Zn4S3Te in P-4m2, neutral Te-on-S antisite (site 2 of 2), 32-atom cell by r²SCAN-L => calculated largest energy gap near the Fermi level 1.526 eV, calculated gap between the highest occupied and lowest unoccupied levels 1.526 eV
GaB₂P₃ in Cm, monoclinic, point defect Sn(P) (site 2 of 6), 1 in 12 by HSE06 hybrid DFT => calculated largest energy gap near the Fermi level 0.351 eV, calculated gap between the highest occupied and lowest unoccupied levels 0.000 eV
MgP₂ in Cmce, orthorhombic, point defect Pb(P) (3-fold site), 1 in 48 by HSE06 hybrid DFT => calculated largest energy gap near the Fermi level 0.475 eV, calculated gap between the highest occupied and lowest unoccupied levels 0.475 eV, net magnetic moment of the simulation cell (spin only) 1 μ_B, max. atomic spin moment ms 0.157 μ_B
AgC₂O₂ in P2₁/c, monoclinic by DFT (PBEsol) => calculated largest energy gap near the Fermi level 1.643 eV, calculated gap between the highest occupied and lowest unoccupied levels 1.643 eV
GaAlNSb in Cc, neutral Sb vacancy, 40-atom cell by r²SCAN+D3(BJ)-ATM => calculated largest energy gap near the Fermi level 0.254 eV, calculated gap between the highest occupied and lowest unoccupied levels 0.254 eV
CdAl₂Te₄ in P-42m, tetragonal, point defect Ge(Al), 1 in 8 by HSE12s (remark: doubtful) => calculated largest energy gap near the Fermi level 0.754 eV, net magnetic moment of the simulation cell (spin only) 1 μ_B
K₂BaMo₂O₈ in R-3m, rhombohedral, point defect Cr(Mo), 1 in 4 by HSE06 hybrid DFT => calculated largest energy gap near the Fermi level 4.503 eV, calculated gap between the highest occupied and lowest unoccupied levels 4.503 eV
CsAgBr₂Cl in I4/mmm, tetragonal, neutral point defect Br(Ag) (4-fold site), 30-atom cell by HSE12 => calculated largest energy gap near the Fermi level 2.401 eV, calculated gap between the highest occupied and lowest unoccupied levels 0.000 eV, max. atomic spin moment ms 0.197 μ_B